DFT (r2SCAN) run on SrPd2Ge2 (I4/mmm) finished: total magnetic moment per atom = 0.0 μB/atom
hybrid DFT (HSE06) run on BiSb3S6 (P21/m) finished: theoretical band gap E_g = 1.8 eV
hybrid DFT (HSE06) run on LaCrOSe2 (Pnma) finished: theoretical minimum direct energy gap = 1.70 eV, theoretical SOC-corrected band gap = 1.24 eV
DFT (r2SCAN) run on Ca4SbAsO (I4mm) finished: ΔH_f = -1.9 eV atom⁻¹
hybrid DFT (HSE06) run on magnesium hafnate (R-3) (remark: without LO-TO splitting) finished: highest phonon wavenumber at q = 0 (without LO–TO splitting) = 676 1/cm
r2SCAN+U run on NiGeF6 (R-3) finished: absolute ratio of negative- to positive-Grüneisen mode contributions to thermal expansion at 300 K, calculated with r²SCAN+U = 0.00 %, mean linear CTE at 300 K (r2SCAN+U, full QHA) = 23.2 ppm/K, r2SCAN+U maximum principal thermal expansivity at 300 K = 28.6 ppm/K, CLTE along the lowest-expansion direction (300 K, r2SCAN+U) = 4.1 ppm/K, lowest axial thermal expansion coefficient α_min at 300 K calculated with r²SCAN+U = 4.1 ppm/K
DFT (r2SCAN) run on NaBa3O (P63/mmc) finished: total magnetic moment per atom = 0.0 μB/atom
DFT (r2SCAN) run on BeGeAsP(31-1) surface (Cc) finished: γ_surf = 1.1 J/m²
r2SCAN, from the optical spectrum run on Y2In2S (R-3m) finished: ω_p,intra = 4.32 eV
DFT (r2SCAN) run on Zr5O2N (C2/c) finished: total magnetic moment per atom = 0.0 μB/atom
r2SCAN+rVV10 run on Ba7In3O2 (Cmmm) (remark: the magnetic order is undecided) finished: maximum local moment m_max = 0.16 μB, magnetisation μ_0M = 0.02 T, unsigned degree of spin polarisation at E_F = 33 %
hybrid DFT (HSE06) run on SnVO4 (Cmmm) finished: Λ_50 at 300 K (phonon BTE, HSE06) = 24.4 nm, HSE06-BTE ratio of four-phonon to total scattering for heat-conducting modes at T = 300 K = 8.3 %, ratio of polycrystalline to single-crystal lattice thermal conductivity for 50 nm grains at 300 K in HSE06 = 58.7 %
r2SCAN+rVV10 run on Cd2SiS4 (I-4) finished: density = 3.99 g/cm^3, energy relative to competing phases = 19 meV atom⁻¹, cohesive energy = 3.60 eV atom⁻¹
DFT (r2SCAN) run on Ca3CdO4 (Pm-3m) finished: density = 4.54 g/cm^3, energy relative to competing phases = 2 meV atom⁻¹, cohesive energy = 5.07 eV atom⁻¹
OFR2 run on V2Cu (P21/m) finished: mean atomic volume = 12 Å³ per atom
DFT (r2SCAN) run on V2AlC MAX phase (P63/mmc) finished: r2SCAN resistivity of a square wire of width 8 nm at 300 K, including any spin-orbit correction = 22.0 μΩ cm, electron Drude lifetime τ_D at T = 300 K from r2SCAN, with spin–orbit correction if any = 15.6 fs, ρ_ph(77 K) from Ziman's formula (r2SCAN, with any SOC correction) = 1.08 μΩ cm, Drude plasma frequency from r2SCAN, SOC-corrected where applicable = 4.11 eV, relative temperature coefficient of the electron-phonon resistivity, d(ln ρ)/dT, at 300 K = 0.458 % per K, r2SCAN electrical resistivity anisotropy ratio (max/min, including any SOC correction) = 4.44
r2SCAN+rVV10 run on dicesium pentasulfide (P212121) finished: ΔH_f = -0.8 eV atom⁻¹
DFT (r2SCAN) run on CuPdSbS3 (P212121) finished: a-axis lattice thermal conductivity at 300 K (r2SCAN, phonon BTE) = 2.65 W m⁻¹ K⁻¹, b-axis lattice thermal conductivity at 300 K from the Boltzmann transport equation with r2SCAN = 4.32 W m⁻¹ K⁻¹, c-axis κ_lat at 300 K from first-principles Boltzmann transport (r²SCAN) = 2.63 W m⁻¹ K⁻¹, Λ at κ_cum/κ_L = 0.5 (r2SCAN phonon BTE, 300 K) = 65.7 nm, isotropic average of the lattice thermal conductivity tensor at 300 K without isotopic disorder (phonon Boltzmann equation, r2SCAN meta-GGA) = 3.24 W m⁻¹ K⁻¹, four-phonon (4ph) share of scattering among the phonons responsible for heat transport at 300 K from the Peierls–Boltzmann equation in r2SCAN = 7.8 %
the Bethe-Salpeter equation (on r2SCAN's bands) run on neodymium oxyselenide (P-3m1) finished: BSE-calculated electron–hole binding energy of the lowest-lying spin-singlet exciton = 0.248 eV, ΔE_ST = 25.1 meV, energy spacing from the lowest singlet exciton (S_1) to the first nondark one = 0.000 meV
AMSET without the carriers' screening of phonons (r2SCAN's bands fitted to HSE06's, with spin-orbit coupling) run on MgBeSi2P4 (I-4) finished: p-type carrier mobility at 600 K computed with AMSET = 44 cm2/V·s, maximum p-type power factor at 600 K from AMSET = 39.5 μW/(cm K²), Seebeck coefficient calculated with AMSET at 600 K and a hole concentration of 10¹⁹ cm⁻³ = 485 μV K⁻¹, p-type zT_max at 600 K for an assumed κ_lat = 1.27, AMSET hole mobility along the second-best axis at 600 K = 43 cm2/V·s, polar optical phonon scattering rate of holes in the pure crystal at 600 K = 43.8 per ps
DFT (r2SCAN) run on La11Ru4Cd9 (Cmmm), (100) surface finished: γ_surf = 0.8 J/m²
DFT (r2SCAN) run on Sr3Au11(123) surface (Immm) finished: work function Φ = 3.9 eV
r2SCAN+rVV10 run on AgZn2GaSe4 (I-42m) finished: shear elastic modulus = 23 GPa, Young's modulus = 62 GPa
HSE06 with spin-orbit coupling where it matters, at 300 K run on Ca2UO5 (P21/c) finished: valence-band DOS effective mass m_d* from HSE06 = 8.48 m0
hybrid DFT (HSE06) run on tetraindium triselenide (Pnnm) finished: HSE06 minimum same-k energy spacing from the lowest conduction band to the next near the conduction band minimum (up to 5 eV) = 0.16 eV
anisotropic Eliashberg theory in r2SCAN run on Sr2Pd4P3 (I-4m2) finished: anisotropic Eliashberg Tc with the r2SCAN functional (incl. SOC correction, if any) = 0.2 K
DFT (r2SCAN) run on MgTi3O (Cmcm) finished: density = 4.12 g/cm^3, energy relative to competing phases = 153 meV atom⁻¹, cohesive energy = 4.79 eV atom⁻¹, Fermi-level density of states = 0.56 per eV per atom
DFT (r2SCAN) run on β-nickel monoaluminide finished: root-mean-square Fermi speed ⟨v_F²⟩^(1/2) = 7.83 10⁵ m/s, plasma energy along the a direction = 7.34 eV, ħω_p,b = 7.34 eV, plasma energy along the c direction = 7.34 eV
DFT (r2SCAN) run on Zr2CuSi2 (C2/m) finished: density = 6.14 g/cm^3, energy relative to competing phases = 7 meV atom⁻¹, cohesive energy = 5.73 eV atom⁻¹, Fermi-level density of states = 0.42 per eV per atom
AMSET, without screening, in r2SCAN with spin-orbit coupling run on zinc antimonite (P42/mbc), temperature: 900, carriers: holes, doping: 19 finished: p-type carrier mobility at 900 K computed with AMSET = 1 cm2/V·s, Seebeck coefficient calculated with AMSET at 900 K and a hole concentration of 10¹⁹ cm⁻³ = 578 μV K⁻¹, maximum p-type power factor at 900 K from AMSET = 3.7 μW/(cm K²)
DFT (r2SCAN) run on MgCdZn2O4 (I-42m) finished: a-axis lattice thermal conductivity at 300 K (r2SCAN, phonon BTE) = 15.40 W m⁻¹ K⁻¹, b-axis lattice thermal conductivity at 300 K from the Boltzmann transport equation with r2SCAN = 15.40 W m⁻¹ K⁻¹, c-axis κ_lat at 300 K from first-principles Boltzmann transport (r²SCAN) = 11.83 W m⁻¹ K⁻¹, Λ at κ_cum/κ_L = 0.5 (r2SCAN phonon BTE, 300 K) = 114.3 nm, isotropic average of the lattice thermal conductivity tensor at 300 K without isotopic disorder (phonon Boltzmann equation, r2SCAN meta-GGA) = 14.87 W m⁻¹ K⁻¹, four-phonon (4ph) share of scattering among the phonons responsible for heat transport at 300 K from the Peierls–Boltzmann equation in r2SCAN = 9.1 %
Eliashberg theory (on r2SCAN's linear response, with PBEsol's spin-orbit correction) run on Zr3Ta2C5 (R-3m) finished: clean-limit coherence length (r2SCAN, with any SOC correction) = 160 nm, λ × mean-squared phonon energy from r2SCAN (SOC correction included, if any) = 1209 meV², logarithmic average phonon frequency ω_log in r2SCAN, including any spin-orbit correction = 30.4 meV